Computed values

crystal; system; theory; remark; result
Ir(111)-(2×2) with 0.25 ML of O in fcc sites; "Si atom (in C6H19N3Si; bonded to 3 N, and to O of the surface) of reacted SiH(NMe2)3 (rearranged), adsorbed at a surface density of 0.98 × 10¹⁴ per cm²"; PBEsol ΔSCF on r²SCAN+rVV10 geometries; "its lab check passed, but had no case like this; other products may be lower; the hole is probably overscreened in this small cell"; binding energy Eb of the silicon 2p3/2 level with respect to the Fermi energy after calibration to one experimental line 101.84 eV
bare Si(100), with buckled dimers (p(2×2)); "surface Si atom (bonded to 3 Si, and to N of the adsorbate; 0.3 Å below the adsorbate-free surface's top heavy atom) beside intact adsorbed trisilylamine, coverage 0.85 per nm²"; PBEsol ΔSCF on r²SCAN+rVV10 geometries; "its lab check passed, but had no case like this; at best metastable, as a reacted form is lower"; "Si 2p3/2 BE (vs. E_vac of the adsorbate-free surface, one-point calibration to experiment) 105.13 eV; Si 2p3/2 CLS relative to the substrate component 0.79 eV"
(101) surface of α-cristobalite SiO2 with NH2 at a coverage of 4.9 nm⁻²; "surface Si atom (bonded to 3 O and N; 1.5 Å below the surface's top heavy atom; one of 4 alike)"; PBEsol ΔSCF on r²SCAN+rVV10 geometries; "its lab check passed, but had no case like this; one of several forms of this termination; the surface is metastable, as it has a lower form"; "vacuum-referenced Si 2p3/2 core-level binding energy calibrated against one experimental peak 106.64 eV; Si 2p3/2 CLS relative to the substrate component -0.16 eV"
adsorbate-free β-Si3N4(0001); "surface Si atom (bonded to 3 N, and to O of the adsorbate; 0.1 Å below the adsorbate-free surface's top heavy atom) beside reacted MeOH (split into CH3O (on Si) and H (on N)), adsorbed at a surface density of 0.67 × 10¹⁴ per cm²"; r²SCAN ΔSCF on r²SCAN+rVV10 geometries; "its lab check passed, but had no case like this; the surface is metastable, as it has a lower form; other products may be lower"; "Si 2p3/2 BE (vs. E_vac of the adsorbate-free surface, one-point calibration to experiment) 107.30 eV; Si 2p3/2 CLS relative to the substrate component 0.49 eV; initial-state contribution to the Si 2p3/2 core-level shift relative to the substrate peak 0.18 eV; final-state contribution to the Si 2p3/2 core-level shift relative to the substrate peak 0.31 eV"
clean NiSi(010) (Pnma setting, b the shortest axis); "surface Si atom (bonded to 4 Ni and Si, and to O of the adsorbate; level with the adsorbate-free surface's top heavy atom) beside reacted WOCl4 (split into Cl3OW (on Ni and Si) and Cl (on Si)), adsorbed at a surface density of 0.89 × 10¹⁴ per cm²"; RPBE ΔSCF on r²SCAN+rVV10 geometries; "its lab check passed, but had no case like this; the thin slab distorts; the surface is metastable, as it has a lower form; other products may be lower"; "binding energy Eb of the silicon 2p3/2 level with respect to the Fermi energy after calibration to one experimental line 99.96 eV; Si 2p3/2 CLS relative to the substrate component 0.28 eV"
uncovered (111) face of aluminum; "Si atom (in ClH2Si; bonded to 2 H and Cl, and to Al of the surface) of reacted SiH2Cl2 (split into ClH2Si (on Al) and Cl (on Al)), adsorbed at a surface density of 0.91 × 10¹⁴ per cm²"; PBEsol ΔSCF on r²SCAN+rVV10 geometries; "its lab check passed, but had no case like this; other products may be lower"; binding energy Eb of the silicon 2p3/2 level with respect to the Fermi energy after calibration to one experimental line 100.36 eV
Si-terminated bare CoSi2(111) surface (outermost trilayer Si-Co-Si); "surface Si atom (bonded to 3 Co and 3 Si, and to S of the adsorbate; level with the adsorbate-free surface's top heavy atom) beside reacted H2S (split into SH (on Co and Si) and H (on Co)), adsorbed at a surface density of 0.91 × 10¹⁴ per cm²"; RPBE ΔSCF on r²SCAN+rVV10 geometries; "its lab check passed, but had no case like this; other products may be lower"; "binding energy Eb of the silicon 2p3/2 level with respect to the Fermi energy after calibration to one experimental line 99.47 eV; Si 2p3/2 CLS relative to the substrate component -0.02 eV"
bare NiAl(110); Si atom (bonded to 2 H, and to 2 Ni of the surface) of intact adsorbed SiH4, coverage 1.08 per nm²; RPBE ΔSCF on r²SCAN+rVV10 geometries; "its lab check passed, but had no case like this; partly dissociated, with a bond stretched by over 18%"; binding energy Eb of the silicon 2p3/2 level with respect to the Fermi energy after calibration to one experimental line 100.19 eV
hydroxylated m-ZrO2(-111) slab with 4.5 bridge-bonded OH per nm² of surface; "Si atom (in SiH2; bonded to 2 H, and to 2 O of the surface) of reacted SiH2Cl2 (split into SiH2 (on O) and 2 × Cl (on Zr)), adsorbed at a surface density of 0.75 × 10¹⁴ per cm²"; r²SCAN ΔSCF on r²SCAN+rVV10 geometries; "its lab check passed, but had no case like this; other products may be lower"; Si 2p3/2 BE (vs. E_vac of the adsorbate-free surface, one-point calibration to experiment) 106.33 eV
(3NH2 + NH3)/AlN(0001) with one adsorbate on each top-layer Al; "Si atom (in Cl3Si; bonded to 3 Cl, and to N of the surface) of reacted SiCl4 (split into Cl3H2NSi (with NH2 from the slab, with no bond to the surface) and Cl (on Al)), adsorbed at a surface density of 1.00 × 10¹⁴ per cm²"; PBEsol ΔSCF on r²SCAN+rVV10 geometries; "its lab check passed, but had no case like this; the slab has an unscreened polarization field; the slab's own field lowers the top's lines by roughly 0.55 eV against the substrate's; other products may be lower"; Si 2p3/2 BE (vs. E_vac of the adsorbate-free surface, one-point calibration to experiment) 107.44 eV